outward diffusion of O at the Al/Ru-terminated RuAl(110) surface, the most weakly bound atom of an adsorbed layer of 5.3 O atoms/nm² (4 per cell), with the others left on the surface, from its most stable site 2.15 to 4.3 Å deep to that up to 2.15 Å deep by BEEF-vdW + harmonic transition-state theory on rescaled rev-vdW-DF2 geometries and vibrations (remark: not checked against measurements) => log₁₀ k (T = 200 °C, k in s⁻¹) 1.5, log₁₀ k (T = 300 °C, k in s⁻¹) 3.5, log₁₀ k (T = 400 °C, k in s⁻¹) 5.0
amorphous SnO2, reaction Sn-O + NH3 → Sn-NH2 + H-O of one molecule with one Sn-O bond, at one 2.05 Å bond picked for a low transition state, with the attacked Sn bonded to 5 O, and the leaving O to 3 Sn at angles of 106° and 126° to the bond by transition-state theory on r²SCAN+rVV10 (remark: not checked against measurements; a learned potential made the glass; other bonds change too; the search is unsure in glasses with a metal; includes the molecule's move from another atom, where it may react more easily; the attacked bond doesn't fully break; no tunnelling or back reaction) => log10 of the rate constant in s⁻¹ from the pre-reaction complex at 400 °C 10.5, log10 of the rate constant in s⁻¹ from the pre-reaction complex at 900 °C 11.8
amorphous CaMgSi2O6, reaction Si-O + NH3 → Si-NH2 + H-O of one molecule with one Si-O bond, at one 1.68 Å bond picked as typical, with the attacked Si bonded to 4 O, and the leaving O to 2 Si and 1 Ca at angles of 89° and 124° to the bond by transition-state theory on r²SCAN+rVV10 (remark: not checked against measurements; a learned potential made the glass; other bonds change too; the search is unsure in glasses with a metal; the highest of 2 saddles; includes the molecule's move from another atom, where it may react more easily; rough, as the saddle's unstable mode wasn't resolved; no tunnelling or back reaction) => log10 of the rate constant in s⁻¹ from the pre-reaction complex at 400 °C 8.6, log10 of the rate constant in s⁻¹ from the pre-reaction complex at 900 °C 10.3
inward diffusion of O at the stepped Ir(211) surface, the most weakly bound atom of an adsorbed layer of 15.1 O atoms/nm² (11 per cell), with the others left on the surface, from its most stable site on the surface to that up to 2.15 Å deep by r²SCAN+rVV10 + harmonic transition-state theory on rescaled rev-vdW-DF2 geometries and vibrations (remark: not checked against measurements) => log₁₀ k (T = 200 °C, k in s⁻¹) -12.0, log₁₀ k (T = 300 °C, k in s⁻¹) -7.7, log₁₀ k (T = 400 °C, k in s⁻¹) -4.6
inward diffusion of N at the Si/Ti-terminated C54-TiSi2(131) surface, axes a < b < c, the most weakly bound atom of an adsorbed layer of 5.4 N atoms/nm² (4 per cell), with the others left on the surface, from its most stable site up to 2.15 Å deep to that 2.15 to 4.3 Å deep by BEEF-vdW + harmonic transition-state theory on rescaled rev-vdW-DF2 geometries and vibrations (remark: not checked against measurements; metastable, as a structure with a displaced host atom lies lower) => log₁₀ k (T = 200 °C, k in s⁻¹) -8.7, log₁₀ k (T = 300 °C, k in s⁻¹) -4.9, log₁₀ k (T = 400 °C, k in s⁻¹) -2.2
outward C diffusion at the RhSi(011) surface (MnP structure, Si termination), b < a < c, C coverage 1.3 nm⁻², from the lowest-energy site at 2.15–4.3 Å depth to that at ≤ 2.15 Å by BEEF-vdW + harmonic transition-state theory on rescaled rev-vdW-DF2 geometries and vibrations (remark: not checked against measurements; a whole plane shifted sideways, so it may depend on the slab's size) => log₁₀ k (T = 200 °C, k in s⁻¹) 3.5, log₁₀ k (T = 300 °C, k in s⁻¹) 5.2, log₁₀ k (T = 400 °C, k in s⁻¹) 6.4
C migration toward the surface in the N-terminated ε-phase TaN(10-11) slab, areal density 1.2 C atoms/nm², from the strongest binding site no more than 2.15 Å below the surface to the strongest one on it by BEEF-vdW + harmonic transition-state theory on rescaled rev-vdW-DF2 geometries and vibrations (remark: not checked against measurements; a host atom moved far off its site; metastable, as a structure with a displaced host atom lies lower; rough, as the saddle is mainly a motion of other atoms) => log₁₀ k (T = 200 °C, k in s⁻¹) 0.8, log₁₀ k (T = 300 °C, k in s⁻¹) 2.9, log₁₀ k (T = 400 °C, k in s⁻¹) 4.4
oxygen ingress at the (10-11) face of ruthenium, 1.5 O nm⁻², initial state: lowest-energy site ≤ 2.15 Å deep, final state: lowest-energy site 2.15–4.3 Å deep by BEEF-vdW + harmonic transition-state theory on rescaled rev-vdW-DF2 geometries and vibrations (remark: the same calculation in rev-vdW-DF2 missed its lab check) => log₁₀ k (T = 200 °C, k in s⁻¹) -9.9, log₁₀ k (T = 300 °C, k in s⁻¹) -5.9, log₁₀ k (T = 400 °C, k in s⁻¹) -3.1